First-principles data

A defect pair of a Mg-on-Ga substitution and a B-on-Ga substitution in gallium mononitride (charge 0, spin 1/2, about C1 symmetry, nucleus: Ga with 4 N at 1.92 to 1.94 Å, 1.93 Å from the atom with the most spin) was studied in hybrid DFT (HSE06), where its e²qQ/h for ⁶⁹Ga equals 11.2 MHz, its quadrupole asymmetry parameter equals 0.57, its Voronoi atomic spin population ρ equals -0.004 electrons, its integrated s spin density inside the atomic PAW sphere equals -0.006 electrons, its p-projected spin magnetization within the atom's PAW sphere equals -0.011 electrons and its d-orbital spin population in the atom's PAW sphere equals 0.010 electrons.

A Ti-on-Ga substitution in β-gallium sesquioxide (C2/m, monoclinic) (charge 0, spin 1/2, on the Ga site with 6 O at a mean 2.00 Å, about Cs symmetry, nucleus: Ga with 4 O at 1.82 to 1.86 Å, 3.32 Å from the atom with the most spin, mean of 2 alike) was studied in DD-PBE0 on HSE06 geometries, where its e²qQ/h for ⁶⁹Ga equals 14.7 MHz and its Voronoi atomic spin population ρ equals 0.003 electrons.